Computed values

r²SCAN shifted to the HSE06 gap predicts that GaLi3SiO5 in No. 33 has a refractive index at 589 nm (along a) of 1.65, a refractive index at 589 nm (along b) of 1.64 and a refractive index at 589 nm (along c) of 1.65.

r²SCAN+U shifted to the HSE06 gap gives Rb2Ni2PoO6 in C2/m a refractive index at 589 nm (perpendicular to the ab plane) of 1.91, a refractive index at 589 nm (along a) of 2.09 and a refractive index at 589 nm (along b) of 2.10.

r²SCAN shifted to the HSE06 gap gives LiB(OH)4 in Pbca a refractive index at 589 nm (along a) of 1.53, a refractive index at 589 nm (along b) of 1.50 and a refractive index at 589 nm (along c) of 1.50.

r²SCAN shifted to the HSE06 gap + spin-orbit coupling predicts that MgBi2S4 in No. 12 has a refractive index at 589 nm (perpendicular to the ab plane) of 3.52, a refractive index at 589 nm (along a) of 3.55 and a refractive index at 589 nm (along b) of 3.94.

r²SCAN shifted to the HSE06 gap + spin-orbit coupling predicts that Bi2O2IBr in No. 99 has a refractive index at 589 nm (across c) of 3.04 and a refractive index at 589 nm (along c) of 2.68.

r²SCAN shifted to the HSE06 gap gives K2La2O7B2 in No. 14 a refractive index at 589 nm (at 52° from c) of 1.78, a refractive index at 589 nm (along b) of 1.79 and a refractive index at 589 nm (at 24° from a) of 1.80.

r²SCAN shifted to the HSE06 gap predicts that YZr5O12 in P1 has a refractive index at 589 nm (at 13° from a) of 2.22, a refractive index at 589 nm (at 37° from c) of 2.28 and a refractive index at 589 nm (at 27° from b) of 2.69.

r²SCAN+U shifted to the HSE06 gap gives CsMo2O13P3 in No. 13 a refractive index at 589 nm (nearly perpendicular to the ab plane) of 1.78, a refractive index at 589 nm (along b) of 1.79 and a refractive index at 589 nm (at 3° from a) of 1.90.

r²SCAN shifted to the HSE06 gap predicts that Mo2KO6F in No. 15 has a refractive index at 589 nm (at 13° from a) of 2.00, a refractive index at 589 nm (at 40° from c) of 2.19 and a refractive index at 589 nm (along b) of 2.30.

r²SCAN+U shifted to the HSE06 gap gives Cr3AgO8 in No. 12 a refractive index at 589 nm (at 33° from c) of 2.53, a refractive index at 589 nm (along b) of 2.67 and a refractive index at 589 nm (at 35° from a) of 2.92.

r²SCAN+rVV10 shifted to the HSE06 gap gives YHBr3 in No. 13 a refractive index at 589 nm (along b) of 1.78, a refractive index at 589 nm (nearly perpendicular to the ab plane) of 1.82 and a refractive index at 589 nm (at 4° from a) of 1.83.

r²SCAN shifted to the HSE06 gap predicts that TiNa2O2S in No. 15 has a refractive index at 589 nm (along a) of 1.89, a refractive index at 589 nm (perpendicular to the ab plane) of 2.01 and a refractive index at 589 nm (along b) of 2.12.

r²SCAN+rVV10 shifted to the HSE06 gap predicts that Cs2KHTe in P4/mmm has a refractive index at 589 nm (across c) of 2.13 and a refractive index at 589 nm (along c) of 2.06.

r²SCAN+rVV10 shifted to the HSE06 gap predicts that URb5Te5 in No. 12 has a refractive index at 589 nm (nearly perpendicular to the ac plane) of 2.01, a refractive index at 589 nm (at 14° from c) of 2.34 and a refractive index at 589 nm (at 31° from a) of 2.49.

r²SCAN+rVV10 shifted to the HSE06 gap gives Ni(C2H8N2)(C2O4) in No. 12 a refractive index at 589 nm (nearly perpendicular to the bc plane) of 1.60, a refractive index at 589 nm (along b) of 1.62 and a refractive index at 589 nm (at 4° from c) of 1.83.

r²SCAN+rVV10 shifted to the HSE06 gap gives Ag3HBr4 in P21 a refractive index at 589 nm (at 9° from a) of 2.11, a refractive index at 589 nm (along b) of 2.21 and a refractive index at 589 nm (nearly perpendicular to the ab plane) of 2.24.

r²SCAN+rVV10 shifted to the HSE06 gap predicts that C7H4N2O2S2 in No. 14 has a refractive index at 589 nm (at 27° from a) of 1.72, a refractive index at 589 nm (along b) of 2.33 and a refractive index at 589 nm (at 50° from c) of 2.61.

r²SCAN+U+rVV10 shifted to the HSE06 gap predicts that CoCdBr4 in No. 20 has a refractive index at 589 nm (along a) of 1.92, a refractive index at 589 nm (along b) of 1.95 and a refractive index at 589 nm (along c) of 1.99.

r²SCAN shifted to the HSE06 gap gives Bi2ScAlO6 in P21/c a refractive index at 589 nm (along b) of 2.49, a refractive index at 589 nm (nearly perpendicular to the ab plane) of 2.53 and a refractive index at 589 nm (at 10° from a) of 2.54.

r²SCAN shifted to the HSE06 gap predicts that Ga2FeSe3S in No. 1 has a refractive index at 589 nm (at 53° from b) of 2.45, a refractive index at 589 nm (at 29° from c) of 2.49 and a refractive index at 589 nm (at 48° from b) of 2.49.

r²SCAN shifted to the HSE06 gap + spin-orbit coupling predicts that BiSbOS2 in P4/nmm has a refractive index at 589 nm (across c) of 2.81 and a refractive index at 589 nm (along c) of 3.56.

r²SCAN+U+rVV10 shifted to the HSE06 gap gives CoCsAsCl6 in No. 5 a refractive index at 589 nm (along c) of 1.90, a refractive index at 589 nm (along a) of 1.94 and a refractive index at 589 nm (along b) of 1.95.

r²SCAN+U shifted to the HSE06 gap gives Tl2V5O13 in I4mm a refractive index at 589 nm (across c) of 2.25 and a refractive index at 589 nm (along c) of 2.26.

r²SCAN shifted to the HSE06 gap predicts that Ga4CaSrO8 in No. 44 has a refractive index at 589 nm (along a) of 1.75, a refractive index at 589 nm (along b) of 1.80 and a refractive index at 589 nm (along c) of 1.79.